Formula & Symmetry & System & Theory & Remark & Result \\
\hline
O4SnZn2 & Cmmm & (110) face, 14.4-Å-thick slab & HSE06 & - & surface energy γ 0.45 J/m^2 \\
MnNi2Zn & Fm-3m & (110) face, 6.0-Å-thick slab & PBEsol & doubtful & spin polarisation near the Fermi level -20.79 % \\
STi & P-6m2 & Br_S, substitution level 1/18 & r2SCAN & - & substitutional energy 2.34 eV \\
Al2Ir & P31m & Sn_Al (13-fold site), substitution level 1/36 & PBEsol & - & N(E) within ~0.4 eV of EF 0.245 states/eV per atom \\